## Y2Ga2AlN5 (space group I-4m2)
PET-OMAD-S (machine-learned potential) results
formation energy: -1.0 eV/atom

## Li4Br3Cl (space group Pm-3m)
DFT (r2SCAN) results
electron effective mass: 0.39 m_e